DFT results

Q: What does r2SCAN give for OSi$_3$Y [P$\bar{3}$m1]?
A: The bulk modulus B$_0$ is 101 GPa.

Q: What does r2SCAN, with a whole hole give for NbNi$_2$Zn [Fm$\bar{3}$m] (element: Ni, hole: whole)?
A: The position of the first maximum in the first derivative of the full-core-hole Ni K-edge XAS spectrum is 8340.6 eV, the Ni K-edge first-peak energy with a full core hole is 8357.6 eV, the σ$_{abs}$ at the first Ni K-edge XAS peak (FCH) is 0.0285 Mb and the Ni K-edge XAS energy at maximum intensity, E$_{max}$ (FCH) is 8357.6 eV.

Q: What does r2SCAN give for Y3CO [C2/m]?
A: The cohesive energy (E$_{coh}$) is 6.06 eV atom⁻¹ and the Fermi-level density of states is 0.359 per eV per atom.

Task: estimate the an independent-particle absorption spectrum (r2SCAN, shifted to HSE06's gap) result for AgCa$_2$CuO$_4$ [Cmce].
Answer: calculated offset of the absorption edge above E$_g$ 0.10 eV, double refraction for 589 nm light 1.906 and refractive index n (λ = 589 nm) 2.86